Calculated properties

| compound | space group | method | formation energy from the elements [eV per atom] |
|---|---|---|---|
| RbCuSe<sub>2</sub> | Cmcm | r2SCAN | -0.6 |